Q: What does HSE06 give for VTl2F4 (space group No. 139)?
A: The computed minimum direct band gap is 1.55 eV.

Task: estimate the HSE06 result for AlZn2CuTe4 (space group No. 121).
Answer: computed minimum direct band gap 2.15 eV, volumetric mass density 5.36 g cm⁻³ and formation energy ΔE_cp relative to the most competing phases 1 meV atom⁻¹

Task: estimate the HSE06 result for SnK2Te5 (space group No. 140).
Answer: computed minimum direct band gap 1.05 eV

Q: What does HSE06 give for Mg2CaH6 (space group No. 123)?
A: The computed minimum direct band gap is 3.42 eV.

Q: What does r²SCAN0 give for Mg2SrO3 (space group No. 36)?
A: The computed minimum direct band gap is 6.25 eV and the volumetric mass density is 3.63 g cm⁻³.

Task: estimate the HSE06 result for In2Se5 (space group No. 12).
Answer: computed minimum direct band gap 1.68 eV and computed energy gap including spin-orbit interaction 1.42 eV

Q: What does HSE06 give for SrMo2O12P2 (space group No. 14)?
A: The computed minimum direct band gap is 4.49 eV and the computed energy gap including spin-orbit interaction is 4.40 eV.

Task: estimate the HSE06 result for Dy2SrO4 (space group No. 227) (remark: 4f levels left out).
Answer: computed minimum direct band gap 5.34 eV